{"compound": "manganese aluminum (MnAl)", "space_group": "P4/mmm", "system": "Bi_Mn center, dopant: Bi, 6.25%", "method": "DFT-r2SCAN", "density of states within about 0.4 eV of the Fermi level [states/eV per atom]": 0.509, "spin polarisation near the Fermi level [%]": -31.37, "net spin moment of the cell [μB]": 38.71, "largest spin moment on one atom [μB]": 2.979}
{"compound": "Pd3Ag13", "space_group": "Amm2", "system": "Zn_Pd center (next to 11 Ag and 1 Pd), 1-in-6 replacement", "method": "DFT-r2SCAN", "lattice constant a [Å]": 8.152, "lattice constant b [Å]": 8.030, "lattice constant c [Å]": 8.172, "mean distance from the doped site to its 12 nearest neighbours [Å]": 2.855, "change in volume per atom [%]": -0.185}
{"compound": "ordered InTe0.5Se0.5 (11-20) surface", "space_group": "R-3m", "system": "4.2 Å thick layer", "method": "DFT-r2SCAN", "surface energy [J/m²]": 0.27}
{"compound": "Fe5GaAl2", "space_group": "I4/mmm", "system": "V_Fe^{0} center (next to 8 Fe), 32-atom supercell", "method": "HSE12s", "density of states within about 0.4 eV of the Fermi level [states/eV per atom]": 0.250, "spin polarisation near the Fermi level [%]": -13.83, "net spin moment of the cell [μB]": 50, "largest spin moment on one atom [μB]": 3.155}